Within HSE06, a regular N atom (as a self-trapping site) near the interface of SiO2 on Si3N4 (site in the amorphous Si3N4 film, 3.1 Å off interface 1, CN = 3 (Si)) (remark: one site in one model; the glass itself may hold the carrier; this method missed its lab check; includes rebonding) is found to have a vertical transition level relative to the a-Si3N4 valence band maximum, q = -2 → -1 of 1.98 eV, a lattice relaxation energy following the vertical -2 → -1 transition of 1.88 eV and a ΔQ = (Σ mi ΔR_i²)^½ between charge states -1 and -2 of 8.5 amu^½ Å.